Simulation summary

monoclinic hafnia [P21/c, no. 14], In–F complex (In_Hf–F_O), lowest-energy configuration for each charge state
functional: DD-r²SCAN
remark: not checked against measurements
relaxation volume (charge -2, Fermi level at the valence band top): 9.3 Å³
relaxation volume (charge -2, Fermi level at the conduction band bottom): 6.8 Å³
slope of the formation energy with tensile biaxial strain in the (001) plane (charge -2, Fermi level at the valence band top): -7 meV/%
slope of the formation energy with tensile strain under uniaxial stress along [100] (charge -2, Fermi level at the valence band top): -58 meV/%